[r²SCAN+SOC] Hf2Se in P63/mmc, (10-10) surface, 11.8 Å film: density of states within about 0.2 eV of the Fermi level = 0.687 states/eV per atom
[DFT (r2SCAN)] orthorhombic CaPdIn2 in No. 63: density of states within about 0.2 eV of the Fermi level = 0.386 states/eV per atom
[rMS-RPBEl] NbPt3, (100) film, about 9 Å thick: density of states within about 0.2 eV of the Fermi level = 0.608 states/eV per atom
[HISS] trigonal CoNi3Cu2(11-20) in No. 156, film thickness 3.7 Å: density of states within about 0.2 eV of the Fermi level = 0.160 states/eV per atom, spin polarisation near the Fermi level = 18.28 %, largest spin moment on one atom = 2.399 μB